Simulation summary

compound & symmetry & functional & net magnetization [μB/atom] \\
\hline
SrCa15LaCu31O64 & P1 & r²SCAN+U & 0.0 \\